transition-state theory on rev-vdW-DF2//r2SCAN+rVV10 (no better than guessing on published processes) gives the initial uptake of tetrakis(dimethylamido)hafnium after the inhibitor benzaldehyde (100 Pa; a full layer wherever it stays) on clean Ru(0001) compared with amorphous HfO2 with an OH density of 6.7 nm⁻² (precursor at 10 Pa) (remark: this method missed its lab check on sticking probabilities; first steps on ideal surfaces, not a film's selectivity; one patch of a glass that a learned potential made; this approach missed its lab check on selectivity; uptake on Ru(0001) may be too high) a log10 of the uptake rate on Ru(0001) over that on HfO2 (150 °C) of -5.9, a log10 of the uptake rate on Ru(0001) over that on HfO2 (250 °C) of -6.8 and a log10 of the uptake rate on Ru(0001) over that on HfO2 (350 °C) of -7.2.